- monoclinic Zr(Se$_2$O$_5$)(SeO$_4$) (Cc): r2SCAN density of states effective mass for electrons 2.9 m_e, 300 K effective density of conduction-band states N$_C$ 1.2e+20 per cm³, energy of the next conduction band above the lowest one 0.20 eV, effective mass of a hole (m*$_h$) 6.2 m_e, m$_{dh}$* 8.5 m_e, valence band effective density of states N$_v$ at 300 K 6.3e+20 per cm³
- triclinic FrNp$_2$O$_6$ (P$\bar{1}$): r2SCAN density of states effective mass for electrons 5.3 m_e, 300 K effective density of conduction-band states N$_C$ 3e+20 per cm³, spacing of the two lowest conduction bands in the spin channel of the CBM 0.02 eV, separation between the spin-up and spin-down conduction band minima 0.05 eV, effective mass of a hole (m*$_h$) 23 m_e, m$_{dh}$* 12 m_e
- triclinic C$_8$H$_8$ClCuN$_2$ (P$\bar{1}$): r²SCAN+rVV10 density of states effective mass for electrons 10 m_e, 300 K effective density of conduction-band states N$_C$ 8.3e+20 per cm³, energy of the next conduction band above the lowest one 0.00 eV, effective mass of a hole (m*$_h$) 3.7 m_e, m$_{dh}$* 8.4 m_e, valence band effective density of states N$_v$ at 300 K 6.1e+20 per cm³
- rhombohedral Sr$_3$LuCrO$_6$ (R$\bar{3}$c): r²SCAN+U density of states effective mass for electrons 4.5 m_e, 300 K effective density of conduction-band states N$_C$ 2.4e+20 per cm³, spacing of the two lowest conduction bands in the spin channel of the CBM 0.14 eV, effective mass of a hole (m*$_h$) 12 m_e, m$_{dh}$* 16 m_e, valence band effective density of states N$_v$ at 300 K 1.6e+21 per cm³